Simulation summary

hydroxylated α-cristobalite SiO2(101) with 4.9 single silanols per nm², etch step (*O)2(*S)SiF + H2O(g) → (*O)(*S)SiF(OH) + *OH (H2O breaking the Si-O back bond; S in place of one of the site's O neighbours), lateral cell area of 1.63 nm² / r2SCAN+rVV10 / d_Si-O (new bond, product) 1.65 angstrom / d_O-H (new bond, product) 0.97 angstrom
Si(111) with one F bonded to every outermost Si atom, etch step (*Si)3SiF + H2O(g) + H2O(g) → (*Si)3Si(OH) + HF(g) + H2O(g) (H2O replacing F, with a second H2O as the proton's relay), lateral cell area of 1.15 nm² / r2SCAN+rVV10 / d_Si-O (new bond, product) 1.64 angstrom